DFT results

Task: estimate the r2SCAN+rVV10 result for the reaction SiH4(g) + Cl* → H* + SiH3Cl(g) (exchange with a surface group; the two bonds swap partners) at a surface Si atom on Cl-terminated Si(001)-(2×1) under −3.0% in-plane strain (in-plane supercell area 2.22 nm²).
Answer: product-state bond length of the newly formed H–Si bond 1.49 Å

Q: What does r2SCAN+rVV10 give for the reaction GeH3* → GeH2* + H* (decomposition of an adsorbed fragment; the group's H moves to a surface Si atom that is three or more bonds from its site, and its Ge atom bonds to a surface Si atom that is two bonds from its site) at the two atoms of one dimer (Ge-GeH3 and Ge-H) on Si(001) 2×1 surface without co-adsorbates (in-plane supercell area 2.36 nm²) (remark: a bare dimer is flat rather than buckled in some state)?
A: The product-state bond length of the newly formed H–Si bond is 1.49 Å and the product-state bond length of the newly formed Ge–Si bond is 2.46 Å.